* C5 Ta2 W1 Zr2 (100) surface [C2/m, no. 12], thickness t = 9.2 Å: r2SCAN meta-GGA calculated energy gap 0.00 eV
* Ir1 W1, (110)-cut slab, approx. thickness 8 Å, Rh instead of the outermost Ir: r2SCAN meta-GGA calculated energy gap 0.00 eV
* Ir1 O8 W3 [Immm, no. 71]: r2SCAN meta-GGA calculated energy gap 0.00 eV
* Mg1 Zn2 Zr1, (110)-cut slab, approx. thickness 9 Å, Li instead of the outermost Mg: HSE06 hybrid DFT calculated energy gap 0.00 eV
* N1 Sc1 Ti1 (100) surface [Pnma, no. 62], thickness t = 10.6 Å: HSE06 hybrid DFT calculated energy gap 0.00 eV
* HfSnSSe3 [Pm], sheet, 1 layer: DFT-LDA calculated energy gap 0.00 eV
* Br1 Cl3 Ge1 Rb2 [Fmm2, no. 42]: r2SCAN meta-GGA calculated energy gap 1.69 eV
* Al1 Pt1 Ti1 W5 [Pmm2, no. 25]: DFT (PBEsol) calculated energy gap 0.00 eV